DFT results

Formula  Space group  Case  Theory  Remark  Surface energy per unit area [J m⁻²]
Sc-Zr-Al compound Sc₂ZrAl  I4/mmm, No. 139  (001)-oriented surface  PBE  -  1.34
Ti-Ir-Cu-Sn compound Ti₂IrCuSn₂  I4̄2d, No. 122  (101)-oriented surface  r2SCAN  may be polar  1.90